First-principles data

DFT (PBEsol) predicts that P substituting for Sc at the Σ5 (310)[001] symmetric tilt grain boundary in L12 Al3Sc (0.95 solute atoms per nm²) (remark: not checked against measurements) has a segregation energy relative to the equivalent site in bulk Al3Sc (negative if bound), most stable site of -1.48 eV.